Simulation summary

Compound, Space group, Case, Method, Result
MnCoFe, Pnma, -, HSE12s, mean density of states in a window of roughly ±0.4 eV centred on EF 0.590 states/eV per atom
CdO, Fm-3m, "+2.25% strain along [001], no Poisson relaxation", PET-OMAD-S (machine-learned potential), strain energy 3.807 meV atom⁻¹; axial stress under uniaxial loading (tensile positive) 4.026 GPa